Calculated properties

With r²SCAN, we obtain for a substitutional aluminum impurity at the zinc site neighboring a substitutional copper impurity at the zinc site in wurtzite ZnO (charge +1, Cs symmetry, local vibrational mode: the 5th highest of 7, in a phonon gap) (remark: its lab check passed, but had no case like this) a harmonic wavenumber of 338 cm-1.
Calculations on an O atom (bonded to 1 Ga and 3 Zn; 2.93 Å from the defect) at an O vacancy holding one H (charge +1; as H on metal; the missing O was bonded to 1 Ga and 3 Zn; nearest metals Ga at 1.9 Å, Zn at 2.1 Å, Zn at 2.7 Å, Ga at 2.8 Å and Zn at 3.1 Å) in Ga-Zn-O in the amorphous phase (Ga:Zn at. ratio 1:1) with r²SCAN (remark: such values missed their lab check; a learned potential made the glass) yield a quadrupole coupling C_Q of ¹⁷O of 3.45 MHz and a field-gradient asymmetry η of 0.64.
Calculations on O interstitial defect in the vicinity of the orthorhombic HfO2(100)/a-SiO2 interface (4.8 Å into the amorphous SiO2 from interface 1, bonded to 2 Si at charge 0, bonded to 2 Si at charge -2) with TASK (remark: one site in one model; the defect moves or rebonds away from this site; its depth differs with its charge; the same calculation in HSE06 missed its lab check) yield a transition level above valence band of orthorhombic HfO2 (0/-2) of 1.92 eV.
With HSE, we obtain for Si3≡C• + SH near the polar-face SiO2/4H-SiC interface (1.0 Å into the 4H-SiC from interface 2, the C face, (000-1), of 4H-SiC against SiO2) (remark: one site in one model; its depth differs with its charge) a net spin moment (charge state 0) of 0.00 μB.
With GGA-PBEsol, we obtain for Sr-doped monoclinic Hf0.5Zr0.5O2 (P21/c) with Sr on 3.12% of cation sites and charge-compensating vacancies on 1.56% of O sites (clamped to the polar phase's (001) plane at +1% biaxial strain, in its own lowest orientation, one quasi-random Zr16Hf15SrO63 cell) (remark: not checked against measurements) a computed band gap (counting any defect levels) of 3.75 eV.
Calculations on an In atom (bonded to 6 O at 2.13 to 2.37 Å) in In-Zn-O in the amorphous phase (In:Zn at. ratio 2:1) (defect-free, quenched sample 8) with HSE06 on r²SCAN geometries (remark: such values missed their lab check, which had only other elements; a learned potential made the glass) yield a quadrupole coupling C_Q of ¹¹⁵In of 165 MHz.
With PBEsol on HSE06 geometries, we obtain for Nb on Zr's site next to Sr on Zr's site in monoclinic ZrO2 (space group P21/c) (charge -2, spin 1/2, about C1 symmetry, nucleus: O with 3 Zr at 2.07 to 2.34 Å and 1 Nb at 2.29 Å, 2.29 Å from the atom with the most spin) an isotropic ¹⁷O hyperfine coupling a of -0.03 MHz, an axial ¹⁷O hyperfine coupling b (A∥ = a + 2b) of -2.96 MHz and a net spin on the atom (in its Voronoi cell) of 0.031 electrons.
Calculations on the ligand transfer F* + SnCl4 → Cl* + SnFCl3, which hands Cl to a top Al atom (originally bonded to 2 O and 2 F) on surface-fluorinated α-Al2O3(0001), 10.2 F nm⁻² (1.37 nm² cell) with ωB97M-V//r²SCAN+rVV10 (remark: not checked against measurements; the starting site has a lower form) yield an adsorption energy before reaction (negative if bound) of -0.68 eV, a reaction energy (from the separated reactants to the separated products) of 0.53 eV, a reaction energy (from the separated reactants to the adsorbed products, before desorption) of -0.66 eV and a desorption energy of the gaseous product of 1.18 eV.
Calculations on the reaction Si2H6* → 2 SiH3* on Mo(110) precovered with 2.3 (Cp) per nm² (1.75 nm² cell) with optB88-vdW//rev-vdW-DF2 (remark: the same calculation in rev-vdW-DF2 missed its lab check on clean surfaces' barriers; the path may rise further; only an estimate, as no saddle converged) yield a reverse activation barrier from the separately adsorbed products of 3.86 eV.
Calculations on a substitutional mercury impurity at the magnesium site in periclase (MgO) (charge +1, spin 1/2, about D4h symmetry, nucleus: Mg with 6 O at 1.99 to 2.12 Å, 4.28 Å from the atom with the most spin, mean of 2 alike) with HSE (remark: the isotropic part lacks core polarization) yield a principal ²⁵Mg hyperfine value (smallest in size) of 0.51 MHz, a principal ²⁵Mg hyperfine value (middle in size) of 0.51 MHz and a principal ²⁵Mg hyperfine value (largest in size) of 0.57 MHz.
With binary-encounter-Bethe (BEB) theory on G0W0 levels//ωB97X-D3(BJ), we obtain for gaseous VCp (name: (cyclopentadienyl)vanadium) (remark: not checked against measurements) an electron-impact ionization rate coefficient (Maxwellian electrons, kT = 2 eV) of 2.3e-15 m³/s, an electron-impact ionization rate coefficient (Maxwellian electrons, kT = 3 eV) of 9.9e-15 m³/s, an electron-impact ionization rate coefficient (Maxwellian electrons, kT = 5 eV) of 3.9e-14 m³/s and an electron-impact ionization rate coefficient (Maxwellian electrons, kT = 10 eV) of 1.5e-13 m³/s.
Calculations on the reaction B-N + H2S → B-SH + H-N of one molecule with one B-N bond in amorphous sp²-bonded BN (lowest found in a search over such bonds) with r²SCAN+rVV10 (remark: this method missed its lab check on reaction energies; the glass is a bond-switching model) yield a reaction energy (from the free gas and the empty glass, negative if favourable) of -2.03 eV.
Calculations on a substitutional aluminum impurity at the silicon site neighboring a silicon vacancy in 4H-SiC (on the hexagonal site of Si and the quasi-cubic site of Si, net spin 1 μB at charge 0 and 2 μB at charge -1, in a metastable form at charge 0) with r²SCAN (remark: the same atoms are lower as another defect; may be a broken-symmetry spin state; the spin is unsure; the pair isn't bound at some charges) yield a mass-weighted displacement ΔQ between the charge states (0/-1) of 0.58 amu^½ Å and a largest displacement of an atom between the charge states (0/-1) of 0.11 Å.
With binary-encounter-Bethe (BEB) theory on G0W0 levels//ωB97X-D3(BJ), we obtain for gaseous WI3 (name: tungsten triiodide) (remark: not checked against measurements) a total electron-impact ionization cross section at 50 eV of 22.5 Å², a total electron-impact ionization cross section at 70 eV of 22.1 Å², a total electron-impact ionization cross section at 100 eV of 20.2 Å², a total electron-impact ionization cross section at 200 eV of 14.7 Å², a total electron-impact ionization cross section at 500 eV of 8.13 Å² and a total electron-impact ionization cross section at 1000 eV of 4.81 Å².
Calculations on a substitutional potassium impurity at the tungsten site in WC (space group P-6m2, hexagonal) with PBEsol on r²SCAN geometries (remark: not checked against measurements; may not be converged with the cell's size) yield a solution energy (against bulk K and bulk W) of 11.03 eV.
Calculations on Co migration by the interstitial mechanism in MoSi2 (space group I4/mmm) with r²SCAN (remark: not checked against measurements) yield a migration barrier (within the (001) plane) of 3.46 eV and a upper bound on the migration barrier (in all three dimensions) of 3.72 eV.